As vacancy near the Al<sub>2</sub>O<sub>3</sub>/In-terminated InAs(001) interface, depth 5.1 Å into InAs from interface 1 (top cation-terminated InAs(001)/Al<sub>2</sub>O<sub>3</sub> interface), bonded to 4 In; HSE06 (remark: one site in one model; one charge is only metastable; this method missed its lab check; includes rebonding); ε<sub>vert</sub>(0→-1) − E<sub>VBM</sub>(InAs) 1.03 eV; Franck-Condon shift in the final state of the 0 → -1 charge transition 0.48 eV; ε<sub>vert</sub>(-1→0) − E<sub>VBM</sub>(InAs) 0.11 eV; Franck-Condon shift in the final state of the -1 → 0 charge transition 0.44 eV; 1D configuration coordinate offset ΔQ, charge states 0/-1 18.4 amu^½ Å